Simulation summary

| Formula | Case | Method | Remark | Ta 4f binding-energy shift from gaseous TaF5 (Fermi-level reference for the solid, vacuum-level reference for the gas) [eV] | Ta 4f binding energy shift with respect to the average peak position within the electrode without the defect [eV] | Initial-state (IS) core-level shift ΔE_IS of Ta 4f, with the mean binding energy inside the electrode of the defect-free system taken as zero [eV] | Final-state contribution to the Ta 4f core-level shift relative to the mean line inside the electrode without the defect [eV] |
|---|---|---|---|---|---|---|---|
| TaN(001)/m-HfO2(001)/TaN(001) stack | Ta atom (bonded to 2 O at 2.07 to 2.11 Å, 4 N at 2.12 to 2.52 Å and 1 Ta at 2.78 Å; bonded to the added O; in the electrode's outer plane) at O on N's site (in the electrode's outer plane) in a stack | PBEsol ΔSCF on r2SCAN geometries | atoms' shifts narrowly missed their lab check; one small model of the interface; the stack has a lower, rebuilt form | -10.96 | 0.54 | 0.60 | -0.06 |